{"compound": "alpha-manganese monoarsenide", "space_group": "P63/mmc, no. 194", "expt.": "ordered moment 3.4 μB (NiAs type, for Mn)", "method": "r2SCAN meta-GGA", "density of states within about 0.2 eV of the Fermi level [states/eV per atom]": 0.406, "mean Fermi velocity [10⁵ m/s]": 5.618, "spin polarisation near the Fermi level [%]": 12.43, "largest spin moment on one atom [μB]": 3.760}
{"compound": "HfLa2MnO6", "space_group": "P4/mmm, no. 123", "method": "DFT (PBE)", "density of states within about 0.2 eV of the Fermi level [states/eV per atom]": 0.392, "spin polarisation near the Fermi level [%]": -47.42, "largest spin moment on one atom [μB]": 2.770}
{"compound": "gold", "expt.": "shear modulus 28 GPa (fcc, polycrystal), Young's modulus 77 GPa (298 K, commercial purity), C11 192.44 GPa (single crystal, 296.5 K), C12 157 GPa (fcc)", "method": "DFT (PBE)", "density of states within about 0.2 eV of the Fermi level [states/eV per atom]": 0.291, "mean Fermi velocity [10⁵ m/s]": 13.27, "shear modulus (Hill average) [GPa]": 19.08, "Young's modulus (Hill average) [GPa]": 54.77, "elastic constant C11 [GPa]": 156.0, "elastic constant C12 [GPa]": 133.9}
{"compound": "As2Cl2VZr", "system": "isolated sheet", "method": "WC", "density of states within about 0.2 eV of the Fermi level [states/eV per atom]": 0.665}
{"compound": "Ge3Ni4Si", "space_group": "Pm, no. 6", "method": "DFT (PBEsol)", "density of states within about 0.2 eV of the Fermi level [states/eV per atom]": 0.269}
{"compound": "NbReS2Te2", "space_group": "P-6m2, no. 187", "system": "at 4 GPa", "method": "PBE+D3(BJ)", "density of states within about 0.2 eV of the Fermi level [states/eV per atom]": 0.961}
{"compound": "MnVZr", "space_group": "Imma, no. 74", "method": "DFT (PBEsol)", "density of states within about 0.2 eV of the Fermi level [states/eV per atom]": 0.838}
{"compound": "CSTiW", "space_group": "P-6m2, no. 187", "method": "DFT (PBEsol)", "density of states within about 0.2 eV of the Fermi level [states/eV per atom]": 0.419}